Calculated properties

NaAg2F4 (space group I4_1/amd, no. 141) / DFT-r2SCAN / field gradient Vzz (Na) 1.75 ×10²¹ V/m² / field gradient's asymmetry (Na) 0.00 / quadrupole coupling size (Na) 4.40 MHz / highest NQR line (Na) 2.20 MHz / field gradient Vzz (Ag) 7.65 ×10²¹ V/m² / field gradient's asymmetry (Ag) 0.32
AuSn4As3 (space group R3m, no. 160) / r2SCAN+rVV10 / electrons per atom (filled shells, As 4s) 1.6 / band centre from the Fermi level (filled shells, As 4s) -11.38 eV / electrons per atom (filled shells, As 4p) 3.6 / band centre from the Fermi level (filled shells, As 4p) -3.56 eV
SrCu2GeS4 (space group C2, no. 5) / DFT-r2SCAN / mean Bader basin volume (Sr) 19.3 Å³ / mean Bader basin volume (Cu) 15.6 Å³ / mean Bader basin volume (Ge) 12.4 Å³ / mean Bader basin volume (S) 26.6 Å³
CsAcGeS4 (space group P2_1/m, no. 11) / r2SCAN with spin–orbit coupling / r2SCAN gap with the coupling 2.91 eV
Ni2IrB (space group Cmcm, no. 63) / DFT-r2SCAN / elastic constant (C11) 394 GPa / elastic constant (C12) 238 GPa / elastic constant (C13) 234 GPa / elastic constant (C22) 376 GPa / elastic constant (C23) 226 GPa / elastic constant (C33) 316 GPa
CsBaVS4 (space group Pnma, no. 62) / r2SCAN+rVV10 / electron effective mass 3.60 electron masses
FeSbO2Cl (space group P1, no. 1) / r2SCAN+U+rVV10 / sizes of spin moments (with spin-orbit coupling, Fe) 3.44 μB
SrLaPd4Sn2 (space group P-6m2) / DFT-r2SCAN / reflectance (450 nm) 35 % / reflectance (550 nm) 38 % / reflectance (633 nm) 46 % / reflectance (650 nm) 50 %
Eu2W3O12 (europium(III) tungstate) (space group C2/c, no. 15) / DFT-r2SCAN / computed band gap 0.63 eV
BaAg4Sb3 (space group P4/mmm, no. 123) / r2SCAN+rVV10 / density 7.61 g/cm³
Cs6HI3Cl2 (space group C2/m, no. 12) / r2SCAN+rVV10 / mean Bader charge (Cs) 0.82 e / mean Bader charge (H) -0.78 e / mean Bader charge (I) -0.81 e / mean Bader charge (Cl) -0.86 e
Ta5Rh (space group C2/m, no. 12) / DFT-r2SCAN / states at the Fermi level 0.55 per eV per atom
HfZrMoPd (space group P4mm, no. 99) / DFT-r2SCAN / field gradient Vzz (Pd) -9.55 ×10²¹ V/m² / field gradient's asymmetry (Pd) 0.00 / quadrupole coupling size (Pd) 152 MHz / highest NQR line (Pd) 45.7 MHz
CsTlO (space group C2/m, no. 12) / r2SCAN+rVV10 / electron density of states mass 0.65 m_e / effective density of conduction states at 300 K 1.3e+19 per cm³ / distance to the next conduction band 1.05 eV / hole mass 1.5 m_e / hole density of states mass 4.6 m_e / effective density of valence states at 300 K 2.5e+20 per cm³
CaY3Pd12 (space group P4/mmm) / DFT-r2SCAN / nearest neighbours (Y–Pd) 2.87 Å / nearest neighbours (Pd–Pd) 2.89 Å / nearest neighbours (Ca–Pd) 2.90 Å
CrVSe4 (space group P2/m, no. 10) / r2SCAN+rVV10 / electrons per atom (filled shells, Cr 3d) 4.9 / band centre from the Fermi level (filled shells, Cr 3d) -2.16 eV / electrons per atom (filled shells, V 3d) 3.7 / band centre from the Fermi level (filled shells, V 3d) -2.34 eV / electrons per atom (filled shells, Se 4p) 4.4 / band centre from the Fermi level (filled shells, Se 4p) -2.91 eV
HoNiSn (space group P-62m, no. 189) / DFT-r2SCAN / states at Fermi level with spin-orbit coupling 0.35 per eV per atom
NaLiIn2Cl4 (space group P1) / r2SCAN+rVV10 / distance to the next valence band 0.55 eV
Cs3Ag3Bi2 (space group R-3m, no. 166) / r2SCAN with spin–orbit coupling / valence spin splitting 0.00 meV / valence spin splitting coefficient α 0.00 eV Å / conduction spin splitting 0.00 meV / conduction spin splitting coefficient α 0.00 eV Å
LaIr4Si2 (space group P4_2/mnm, no. 136) / DFT-r2SCAN / mean Bader basin volume (La) 18.7 Å³ / mean Bader basin volume (Ir) 18.3 Å³ / mean Bader basin volume (Si) 11.0 Å³
HfMn4Ge6 (space group Fmm2, no. 42) / DFT-r2SCAN / nearest neighbours (Mn–Ge) 2.33 Å / nearest neighbours (Hf–Ge) 2.91 Å
Ba6Pt2CuBr3 (space group C2/m) / r2SCAN+rVV10 / mean Bader basin volume (Ba) 30.4 Å³ / mean Bader basin volume (Pt) 41.2 Å³ / mean Bader basin volume (Cu) 37.8 Å³ / mean Bader basin volume (Br) 42.3 Å³
Au3Sb (space group Pnma, no. 62) / DFT-r2SCAN / plasma frequency 4.35 eV / rms Fermi velocity 6.73 ×10⁵ m/s / resistivity times mean free path 18.9 ×10⁻¹⁶ Ω m² / lowest plasma frequency 3.43 eV / highest plasma frequency 4.80 eV / resistivity times mean free path along best axis 16.2 ×10⁻¹⁶ Ω m²
Cs2YPuS4 (space group P2/m, no. 10) / r2SCAN+rVV10 shifted to the HSE06 gap / computed onset above band gap 0.20 eV / onset of direct absorption at 10 per μm 4.00 eV / direct absorption at 589 nm 1.4 per μm / efficiency of an ideal solar cell 0.5 μm thick by direct absorption 19.3 %
Ca3AlO (space group Pm-3m) / DFT-r2SCAN / electrons per atom (filled shells, Al 3p) 3.5 / band centre from the Fermi level (filled shells, Al 3p) -0.87 eV / electrons per atom (filled shells, O 2p) 5.4 / band centre from the Fermi level (filled shells, O 2p) -4.49 eV
TaNiZn (space group Pmma, no. 51) / DFT-r2SCAN / absorption of a small sphere in water (400 to 700 nm) 11 μm²/μm³ / absorption of a small sphere in water (700 to 1350 nm) 3.9 μm²/μm³
CaO (space group Cmcm) / DFT-r2SCAN / mean Bader charge (Ca) 1.52 e / mean Bader charge (O) -1.52 e
Sc2RhIrGa4 (space group Amm2, no. 38) / DFT-r2SCAN / formation energy -0.80 eV per atom
KCaScCl6 (space group P-31c, no. 163) / r2SCAN+rVV10 / field gradient Vzz (Cl) 4.63 ×10²¹ V/m² / field gradient's asymmetry (Cl) 0.77 / quadrupole coupling size (Cl) 9.14 MHz / highest NQR line (Cl) 5.00 MHz
Y4Ni2Ag5 (space group P2/m, no. 10) / DFT-r2SCAN / field gradient Vzz (Ni) 6.31 ×10²¹ V/m² / field gradient's asymmetry (Ni) 0.48 / quadrupole coupling size (Ni) 24.7 MHz / highest NQR line (Ni) 12.8 MHz
MnNi9Al2 (space group P4/mmm, no. 123) / DFT-r2SCAN / electrons per atom (filled shells, Mn 3d) 5.7 / band centre from the Fermi level (filled shells, Mn 3d) -2.59 eV / electrons per atom (filled shells, Ni 3d) 8.8 / band centre from the Fermi level (filled shells, Ni 3d) -2.10 eV / electrons per atom (filled shells, Al 3p) 2.5 / band centre from the Fermi level (filled shells, Al 3p) -4.33 eV
ZnRuSbO6 (space group P4_2nm, no. 102) / DFT-r2SCAN / Neel temperature 34 K / mean field temperature 54 K / Curie Weiss temperature -103 K / magnon bandwidth 12 meV / fastest magnon speed 5.9 km/s / slowest magnon speed 3.4 km/s